Computed values

crystal & symmetry & system & method & remark & result \\
\hline
zinc-blende GaAs & F-43m & Si-on-Ga substitution neighboring a S-on-As substitution (Si_Ga–S_As), charge 0, atom: S with 3 Ga at 2.34 to 2.35 Å, part of the defect & HSE06 ΔSCF on r²SCAN geometries & such values missed their lab check, which had only other elements; one k-point can split like atoms by about 0.3 eV & S 2p BE shift referenced to the sulfur-on-arsenic defect with charge +1 -1.23 eV \\
4H-SiC & P6_3mc & C-site vacancy neighboring a S-on-C substitution (V_C–S_C), 4H polytype, charge +2, on the C site with 4 Si at 1.89 Å and the C site with 4 Si at 1.88 to 1.90 Å, atom: S with 4 Si at 2.17 to 2.39 Å, part of the defect & HSE06 ΔSCF on r²SCAN geometries & such values missed their lab check, which had only other elements & S 2p BE shift referenced to the sulfur-on-carbon defect with charge +2 -0.40 eV \\
monoclinic Ga2O3 & - & S-on-O substitution neighboring a S-on-O substitution (S_O–S_O), charge +2, on the O site with 3 Ga at 1.84 to 1.94 Å, atom: S with 1 S at 2.06 Å and 3 Ga at 2.27 to 2.60 Å, part of the defect & HSE06 ΔSCF on r²SCAN geometries & such values missed their lab check, which had only other elements & S 2p BE shift referenced to the sulfur-on-oxygen defect with charge 0 2.56 eV \\
zinc-blende ZnS & F-43m & Ag on Zn's site next to a vacancy of Zn, charge -1, atom: S with 1 S at 2.15 Å and 2 Zn at 2.38 Å, 1.8 Å from the defect & PBEsol ΔSCF on r²SCAN geometries & such values missed their lab check, which had only other elements & ΔBE(S 2p) vs. defect-free bulk 0.24 eV \\